Calculations on wurtzite CaO with 1 Be on Ca sites in a 16-formula-unit supercell (fully relaxed) with DFT-LDA (remark: not checked against measurements; the wurtzite cell's phonons weren't tested) yield an energy relative to the rock-salt phase of 202.8 meV per formula unit.